First-principles data

According to r2SCAN+rVV10, a (110) slab of Ti$_{2}$HfO$_{6}$ (space group C2/m) has a semilocal EA of 4.05 eV and an ionisation energy I at the semilocal level of 7.47 eV.